First-principles data

Within optB86b-vdW, CoHfRhSc(110) surface (F-43m) (film thickness 6.7 Å) is found to have a largest single-site spin moment (m_max) of 0.000 μB.
MnRu2Sc3 (P4/mmm) was studied in vdW-DF2, where its electronic density of states near the Fermi level (within about 0.4 eV) equals 0.813 states/eV per atom, its spin polarization near the Fermi level equals -37.16 % and its largest single-site spin moment (m_max) equals 2.667 μB.
Within DFT-PBEsol, Cl-site Se (SeCl) (site 1 of 2) in Cl5Cs2NbO (I4mm) (1/20 substitution) is found to have a substitution energy E_sub of 3.15 eV.
Within rMS-RPBEl, the neutral B interstitial (B_{i}) in BaCuPt (P-6m2) (24-atom supercell) is found to have an electronic density of states near the Fermi level (within about 0.4 eV) of 0.411 states/eV per atom.